DFT results

Compound & Space group & System & Method & Remark & Segregation energy at the site closest to the fault plane (negative = bound) [eV] & Change in fault energy per 1% of sites, estimated for a dilute random solid solution [mJ/m²] \\
\hline
ZnSe & F-43m & Mn on Zn's site at the intrinsic stacking fault on (111), charge 0 & DFT-r2SCAN & not checked against measurements & -0.018 & -0.3 \\